Simulation summary

PBEsol gives Al5IrTi2 (No. 21) a formation energy from the elements of -0.5 eV/atom. PBEsol predicts that CdMgTe4Zn2 (No. 38) has a formation energy from the elements of -0.4 eV/atom. rev-vdW-DF2 predicts that PdCuAl2 (P4/mmm) has a formation energy from the elements of -0.5 eV/atom. r2SCAN+rVV10 predicts that GeO6SnZn2 (No. 146) has a formation energy from the elements of -1.8 eV/atom. LDA predicts that Pt3S8Sn (No. 12) (remark: doubtful: it includes the strain energy of another functional's geometry) has a formation energy from the elements of -0.5 eV/atom. optB88-vdW gives CaPtP (I41md) a formation energy from the elements of -1.2 eV/atom. r2SCAN gives Al4BiGa3P6 (No. 160) a formation energy from the elements of -0.5 eV/atom. PBEsol predicts that AgAuCuPd (No. 119) has a formation energy from the elements of -0.1 eV/atom. r2SCAN predicts that HfSTe7Zr3 (No. 156) (remark: doubtful: it includes the strain energy of another functional's geometry) has a formation energy from the elements of -1.1 eV/atom. PBEsol gives CdHg3Se2STe (Cm) a formation energy from the elements of -0.3 eV/atom. SG4 predicts that AgCu2Ru3 (No. 123) has a formation energy from the elements of 0.5 eV/atom. PBEsol predicts that O2Sc6TaV (No. 225) has a formation energy from the elements of -1.1 eV/atom. In experiments on B2Ta (P6/mmm), the formation enthalpy is -209.3 kJ/mol (298 K). r2SCAN-L predicts that B2Ta (No. 194) has a formation energy from the elements of -0.6 eV/atom. PBEsol predicts that Ba2Cu3Se5 (No. 65) has a formation energy from the elements of -0.8 eV/atom. N12 gives CdSSeZn (No. 115) a formation energy from the elements of -0.6 eV/atom. In the lab, Cu3Sn (ε) shows a formation enthalpy of -30 kJ/mol. PET-MAD-S 1.6 (machine-learned potential) gives Cu3Sn (I4/mmm) a formation energy from the elements of 0.1 eV/atom. vdW-DF-C09 gives Hf2SnS4TeSe (Cm) (remark: doubtful: it includes the strain energy of another functional's geometry) a formation energy from the elements of -1.2 eV/atom. r2SCAN predicts that AlRu2Sc (No. 225) has a formation energy from the elements of -0.6 eV/atom. Measurements on HgTe (cubic, F-43m) find a formation enthalpy of -32.2 kJ/mol, or -0.167 eV/atom (298 K). SCAN+rVV10 predicts that HgTe (No. 136) has a formation energy from the elements of -0.1 eV/atom. SCAN predicts that GaZnZr4 (No. 97) (remark: doubtful: it includes the strain energy of another functional's geometry) has a formation energy from the elements of -0.4 eV/atom. optPBE-vdW predicts that Al5InSb6 (No. 21) has a formation energy from the elements of -0.2 eV/atom. r2SCAN+D3(BJ) gives Ag2BaGeSSe3 (No. 1) (remark: doubtful: it includes the strain energy of another functional's geometry) a formation energy from the elements of -0.9 eV/atom. r2SCAN predicts that MgNaP (No. 129) has a formation energy from the elements of -0.8 eV/atom. AM05 predicts that GeSi9Sn2 (No. 156) has a formation energy from the elements of 0.1 eV/atom.